Computed values

## hexagonal VNbCSn (P-6m2, #187), (11-20) face, thickness t = 4.7 Å
DFT (r2SCAN) results
work function φ: 3.93 eV

## Ag8Al (I4/mmm), (001) surface, 6.1 Å film
DFT (r2SCAN) results
work function φ: 4.31 eV

## monoclinic La₃GaSi (P2₁/m, #11), (0 1 0) face, thickness t = 9.7 Å
HSEsol results
work function φ: 3.19 eV

## ScZrBi, (001) film, about 8 Å thick (on the ordered crystal's own axes)
HSE12s results
work function φ: 2.70 eV

## YPt2Ge (P63/mmc), (10-10) surface, 15.0 Å film
DFT (r2SCAN) results
work function φ: 3.68 eV

## AuCu₂Zn, slab model of the (100) surface, film thickness ~8 Å
hybrid DFT (HSE06) results
work function φ: 4.40 eV

## PdZrWSe6, neutral W-on-Se antisite (site 3 of 6) in a sheet, 27-atom cell
hybrid DFT (HSE06) results
work function φ: 5.38 eV

## SrGe, slab model of the (001) surface, about 10 Å thick, with barium in place of the outermost strontium
DFT (LDA) results
work function φ: 2.73 eV

## orthorhombic CaLaNiCu (Amm2, #38), (1 1 0) face, thickness t = 4.3 Å
hybrid DFT (HSE06) results
work function φ: 2.61 eV

## cubic CoSeS (P2₁3, #198), (0 0 1) face, thickness t = 8.3 Å
vdW-DF-cx results
work function φ: 4.64 eV

## orthorhombic MnB₄ (Pnnm, #58), (0 1 0) face, thickness t = 13.3 Å
DFT-PBEsol results
work function φ: 5.86 eV

## orthorhombic Zr₂TiN (Immm, #71), (1 0 0) face, thickness t = 8.2 Å
DFT (LDA) results
work function φ: 3.12 eV